| Formula | Symmetry | Functional | Remark | Average altermagnetic spin splitting (HSE06) [eV] |
|---|---|---|---|---|
| Mn1 O4 P1 | C2/c | a test of r2SCAN+U's magnetic order (no splitting calculated) | - | 0.000 |
| NiMoO4 | I41md | a test of r2SCAN+U's magnetic order (no splitting calculated) | not an altermagnet | 0.000 |
| Ba2 F1 Mn2 O11 Sb1 Sr2 Ta1 | I4$_1$ | HSE06 | - | 0.319 |
| Ga1 O4 V2 | I4$_1$md | HSE06 | - | 0.083 |
| O6 Ru1 Ti2 | P2$_1$/c | HSE06 | - | 0.077 |
| SrV2O5 | P212121 | a test of r2SCAN+U's magnetic order (no splitting calculated) | not an altermagnet | 0.000 |
| MnScF6 | C2/c | a test of r2SCAN+U's magnetic order (no splitting calculated) | not an altermagnet | 0.000 |
| F3 Na1 Ni1 | Pnma | a study of an altermagnet's splitting in HSE06 (with r2SCAN's k-mesh correction) | from a coarse k-mesh | 0.004 |
| Mg5 Mo2 O8 | I4/mmm | HSE06 | - | 0.023 |
| F1 Mn2 O5 Pr1 Sr1 | P2$_1$ | a test of r2SCAN's magnetic order (no splitting calculated) | not an altermagnet | 0.000 |
| Al1 O4 V2 | I4$_1$/amd | HSE06 | - | 0.228 |
| C2 Cu1 N2 S2 | P$\bar{1}$ | a test of r2SCAN+rVV10's magnetic order (no splitting calculated) | not an altermagnet | 0.000 |
| FeO | C2/c | HSE06 | - | 0.036 |
| YFeO3 | R3c | HSE06 | - | 0.035 |
| Br1 Eu1 H1 S1 | P6$_3$mc | a test of r2SCAN+rVV10's magnetic order (no splitting calculated) | not an altermagnet, but too close in energy to one to be ranked | 0.000 |
| Cu1 Mn1 O6 Te1 | Pna2$_1$ | HSE06 | - | 0.015 |
| Bi1 Mn2 O10 Si2 Sm1 | C2 | HSE06 | - | 0.053 |
| Ge2 Mo1 O6 | C2/c | a test of r2SCAN+U's magnetic order (no splitting calculated) | not an altermagnet | 0.000 |
| Al1 O4 Os1 | I4$_1$md | a study of an altermagnet's splitting in HSE06 (with r2SCAN's k-mesh correction) | from a coarse k-mesh | 0.217 |
| O9 Pb1 V4 | P4/n | HSE06 | - | 0.019 |
| Cu4 Ge1 O6 | C222 | a test of r2SCAN+U's magnetic order (no splitting calculated) | not an altermagnet | 0.000 |
| Cu1 F4 N1 O1 | Cc | HSE06 | - | 0.020 |
| Gd2 Ni1 O4 | I4/mmm | a test of r2SCAN+U's magnetic order (no splitting calculated) | not an altermagnet | 0.000 |
| Ca1 Cu1 O2 | I4$_1$/amd | a test of r2SCAN+U's magnetic order (no splitting calculated) | not an altermagnet | 0.000 |